Calculated properties

Task: estimate the PET-MAD-S 1.6 (machine-learned potential) result for FNa₂Te₂Y (space group Cmmm).
Answer: atomic volume 28.5 A^3/atom